DFT results

reaction Ni(CO)4* → Ni(CO)3* + CO* on Al/Ni-terminated NiAl(110) precovered with 2.1 C2H5 per nm², lateral cell area: 0.94 nm² by r2SCAN+rVV10//rev-vdW-DF2 (remark: the same calculation in rev-vdW-DF2 missed its lab check on clean surfaces' barriers; an adsorbed state may be short-lived; no saddle was found on the path) => proposed-path barrier height above the adsorbed initial state 0.01 eV
the reaction COH* → OH* + C* on Al/Sc-terminated Al3Sc(111) by RPBE//rev-vdW-DF2 (remark: no saddle, as the path falls straight to the products) => proposed-path barrier height above the adsorbed initial state 0.65 eV
ligand-dissociation step Mo(cyclo[C(CHCH₃)CHCHCHCHCH])* ⟶ Mo* + cyclo[C(CHCH₃)CHCHCHCHCH]* at the Mo(111) surface by optB88-vdW//rev-vdW-DF2 (remark: the same calculation in rev-vdW-DF2 missed its lab check; a much lower path may exist; an earlier saddle may be higher; no saddle, and the path may rise further) => proposed-path barrier height above the adsorbed initial state 1.24 eV
loss of one O atom from adsorbed O₃ to the Ru(0001) surface, leaving O₂* and O*, at an oxygen precoverage of 9.8 atoms per nm², lateral cell area: 1.02 nm² by r2SCAN+rVV10//rev-vdW-DF2 (remark: the same calculation in rev-vdW-DF2 missed its lab check on clean surfaces' barriers; an adsorbed state may be short-lived; it may split as it lands; no saddle was found on the path) => proposed-path barrier height above the adsorbed initial state 0.00 eV
reaction AlCpI2* → AlI2* + (Cp)* on Al-terminated γ-TiAl(110) by RPBE//rev-vdW-DF2 (remark: no saddle was found on the path) => proposed-path barrier height above the adsorbed initial state 0.39 eV, maximum energy along the proposed reaction path, relative to the gas-phase reactant -0.18 eV
the reaction SiBr2CH3* → SiBrCH3* + Br* on Si-terminated NbSi2(10-12) by rev-vdW-DF2 (remark: this method missed its lab check; no saddle, as the path falls straight to the products) => proposed-path barrier height above the adsorbed initial state 0.08 eV
scission of chemisorbed SiFCH₃ into adsorbed SiCH₃ and adsorbed F on CsCl-type RuSi(110) with Ru/Si termination by RPBE//rev-vdW-DF2 (remark: no saddle, and the path may rise further) => proposed-path barrier height above the adsorbed initial state 0.66 eV
splitting of surface-bound SiH₄ into surface-bound SiH₃ and one hydrogen adatom on the Si termination of C54-TiSi₂(111) precovered with N(CH₃)₂ at an areal density of 3.7 nm⁻², lateral cell area: 1.36 nm² by optB88-vdW//rev-vdW-DF2 (remark: the same calculation in rev-vdW-DF2 missed its lab check on clean surfaces' barriers; an adsorbed state may be short-lived; it may split as it lands; the barrier may be far too high, as the top wasn't joined to the reactant; no saddle, as the path falls straight to the products) => proposed-path barrier height above the adsorbed initial state 0.62 eV